DFT results

Calculations on substitutional I at the Ti site 4.2 Å below the Al-terminated γ-TiAl(110) surface (orientation given in four-atom-cell notation) with BEEF-vdW on rescaled rev-vdW-DF2 geometries (remark: the same calculation in rev-vdW-DF2 missed its lab check on pure metals) yield a substitution energy ΔE_sub (I source: HI gas minus 0.5 H2, Ti sink: solid Ti) of 3.11 eV. Calculations on F substituting for one Pd atom at a depth of 2.3 Å in Pd(111) with r²SCAN+rVV10 on rescaled rev-vdW-DF2 geometries (remark: the same calculation in rev-vdW-DF2 missed its lab check on pure metals) yield a substitution energy ΔE_sub (F source: HF gas minus 0.5 H2, Pd sink: solid Pd) of 2.59 eV and a segregation energy ΔE_seg referenced to a like site 4.5 Å beneath the surface (negative values favour this site) of 0.02 eV. With BEEF-vdW on rescaled rev-vdW-DF2 geometries, we obtain for Sn_Si in CoSi2(111) (Si termination, depth 1.5 Å) (remark: the same calculation in rev-vdW-DF2 missed its lab check on pure metals; the thin clean slab is slightly more stable with its upper planes slid; metastable, as the impurity lies lower away from the site) a substitutional energy of Sn at the Si site (reference states: crystalline α-Sn and Si) of 1.88 eV and a segregation energy ΔE_seg referenced to a like site 6.1 Å beneath the surface (negative values favour this site) of 0.08 eV. Calculations on Ge in place of one Cu atom 1.2 Å below the Cu(110) surface with RPBE on rescaled rev-vdW-DF2 geometries (remark: the same calculation in rev-vdW-DF2 missed its lab check on pure metals) yield a substitution energy of Ge for Cu relative to bulk Ge and bulk Cu of -0.14 eV and a segregation energy ΔE_seg referenced to a like site 3.7 Å beneath the surface (negative values favour this site) of -0.21 eV. Calculations on the Pt_Mo defect 3.1 Å beneath the Si-terminated surface of tetragonal MoSi2(112) with BEEF-vdW on rescaled rev-vdW-DF2 geometries (remark: the same calculation in rev-vdW-DF2 missed its lab check on pure metals) yield a substitution energy of Pt for Mo relative to bulk Pt and bulk Mo of 1.04 eV and a segregation energy ΔE_seg referenced to a like site 5.0 Å beneath the surface (negative values favour this site) of -0.39 eV. Calculations on C substituting for one Ni atom at a depth of 3.8 Å in Si-terminated NiSi2(111) (structural relaxation displaces carbon from the site) with RPBE on rescaled rev-vdW-DF2 geometries (remark: the same calculation in rev-vdW-DF2 missed its lab check on pure metals; a whole plane shifted sideways, so it may depend on the slab's size) yield a substitutional defect formation energy E_f (μ_C from gas-phase CH4 minus 2 H2, μ_Ni from the ferromagnetic elemental solid) of 5.38 eV. With BEEF-vdW on rescaled rev-vdW-DF2 geometries, we obtain for W substituting for one Mo atom at a depth of 4.6 Å in Mo(100) (remark: the same calculation in rev-vdW-DF2 missed its lab check on pure metals) a substitution energy of W for Mo relative to bulk W and bulk Mo of 0.02 eV. With rev-vdW-DF2, we obtain for the IrAl(110) slab with one Ag atom substituted at the Ir site 4.4 Å below its Al/Ir-terminated surface (remark: this method missed its lab check on pure metals) a substitution energy of Ag for Ir relative to bulk Ag and bulk Ir of 2.16 eV.